vacuum-separated Hf0.5Zr0.5O2 (010) slab containing 6 cation planes and constructed from the non-centrosymmetric orthorhombic structure (space group Pca2_1), polar c axis, layer-by-layer Hf/Zr ordering, 1 adsorbed NH3 per face per 27 Å² surface unit cell / one-shot HSE06 on r²SCAN+rVV10 orbitals and geometries (remark: not checked against measurements; sensitive to the arrangement of H; the k-mesh can miss a band edge) / mean electron affinity χ of the two faces, referenced to the bulk conduction band minimum: 0.62 eV
a free-standing (100) film of 4 cation layers cut from polar orthorhombic (Pca21) HfO2, polar axis c, with 2 H2O taken up on each face per 25 Å² cell / r²SCAN+rVV10 (remark: not checked against measurements; sensitive to the arrangement of H; the k-mesh can miss a band edge) / mean electron affinity χ of the two faces, referenced to the bulk conduction band minimum: 0.88 eV
free-standing ZrO2 slab (parent phase: tetragonal P42/nmc, orientation: (101), cation layers: 8), indices in the a, b, c = 3.6, 3.6, 5.2 Å setting, adsorbate-free / one-shot HSE06 on r²SCAN+rVV10 orbitals and geometries (remark: not checked against measurements; the k-mesh can miss a band edge) / mean electron affinity χ of the two faces, referenced to the bulk conduction band minimum: 2.48 eV